* InSnSe3 (P-1), (001) surface, 14.4 Å film: HSE06 (remark: doubtful: it includes the strain energy of another functional's geometry) surface energy 0.28 J/m2